First-principles data

| crystal | case | functional | remark | result |
|---|---|---|---|---|
| V_O + 2 H near the a-HfO2/a-SiO2 interface | 1.2 angstroms inside the HfO2 (amorphous) from interface 1 | HISS | one site in one model; a nearby site is lower; a lower state of another sort isn't counted; a lower structure may be missing; the passivant doesn't stay bonded at the defect; not checked against measurements | passivation reaction energy at the midgap Fermi level of amorphous HfO2, chemical potential set by H2 molecules (negative if exothermic) -0.76 eV |
| a C dangling bond (backed by three Si) with added H near the interface of SiO2 on the polar faces of 4H-SiC (model 3) | 0.9 Å into the 4H-SiC from interface 2, the C face, (000-1), of 4H-SiC against SiO2 | DFT-r2SCAN | one site in one model; a lower structure may be missing; the same calculation in HSE06 missed its lab check | ΔE_pass (molecular H2 reference, E_F at 4H-SiC midgap, negative if exothermic) -2.10 eV |
| carbon substituting for oxygen together with added hydrogen near the amorphous HfO2/amorphous InGaZnO4 interface | 3.1 angstroms inside the InGaZnO4 (amorphous) from interface 1 | DFT-r2SCAN | one site in one model; includes a wider rearrangement of the stack; an unsure charge correction; the passivant doesn't stay bonded at the defect; its depth differs with its charge; not checked against measurements | passivation reaction energy at the midgap Fermi level of amorphous InGaZnO4, chemical potential set by H2 molecules (negative if exothermic) -1.91 eV |
| •N≡Si2Ga dangling bond with an added H, near the interface of Si3N4 on polar-face GaN | 1.1 Å deep in a-Si3N4 on Ga-face GaN (0001), interface 1 | DFT-r2SCAN | one site in one model; a lower structure may be missing; not checked against measurements | E_pass (vs. H2 molecules, E_F at GaN midgap, exothermic if negative) -1.66 eV |